Calculated properties

Formula, Space group, System, Theory, Result
Ca2Pd2Cu4P5, I4/mmm, "neutral point defect V_Ca, 26-atom cell, from the pure elements", PET-MAD-S 1.6 (machine-learned potential), formation energy 3.3 eV
RbNa2Bi, Pmmn, "(100)-oriented surface, 10.9 Å film", vdW-DF, ionization potential 2.7 eV
Hf3S, I-4, -, AM05, density of states within about 0.4 eV of the Fermi level 0.692 states/eV per atom
BeZn2Hg2Te5, Pm, -, WC, mean electron effective mass 0.04 electron masses
Tl3SbAs2Te6, C2/m, -, SOGGA, volume 30 Å³ per atom
Ta6VFe, I4/mmm, "neutral point defect Ta_Fe, 32-atom cell, from the pure elements", PET-OMat-S (machine-learned potential), formation energy 0.6 eV
TiTaIn2, P4/mmm, -, r2SCAN meta-GGA, lattice constant a 2.942 Å; lattice constant c 8.851 Å; density 9.939 g/cm³; mean distance to the nearest neighbour 2.942 Å; shortest distance between two atoms 2.942 Å
TeSO4, Ima2, -, DFT (PBEsol), formation energy -1.1 eV per atom